Calculated properties

Q: What does DD-RSH-CAM give for yttrium replacing gallium in ordered Ga$_{0.125}$Al$_{0.875}$N (Cm) (atomically ordered alloy)?
A: The distance between Y and its nearest neighbor N in the +1 charge state is 2.14 Å, the off-centre displacement of the Y atom at charge +1 is 0.16 Å, the distance between Y and its nearest neighbor N in the 0 charge state is 2.14 Å and the off-centre displacement of the Y atom at charge 0 is 0.06 Å.